First-principles data

Within HSE06+D3(BJ)//r2SCAN+rVV10, a single Os atom adsorbed on clean InAs(110) (remark: the same calculation in r2SCAN+rVV10 missed its lab check on metal adatoms; the adatom is metastable, as it's lower once it enters or rearranges the surface) is found to have an energy change on adsorbing an isolated atom on the surface (negative if bound) of -3.014 eV. a single H adatom on bare TiC(100) was studied in RPBE (remark: not checked against measurements), where its energy change on adsorbing an isolated atom on the surface (negative if bound) equals -2.618 eV. an isolated Bi adatom on single-layer MoSe$_{2}$ was studied in rev-vdW-DF2 (remark: the same calculation in r2SCAN+rVV10 missed its lab check on metal adatoms; a closer site of lower spin may have been missed), where its energy change on adsorbing an isolated atom on the surface (negative if bound) equals -0.408 eV. Within r2SCAN+rVV10, a single Ru adatom on Cr-substituted Cu(111) (Cr in 1/4 of the top layer) (remark: this method missed its lab check on metal adatoms; the program warned about an electronic state; functionals disagree on its spin; the added element's arrangement is assumed) is found to have an energy change on adsorbing an isolated atom on the surface (negative if bound) of -4.020 eV.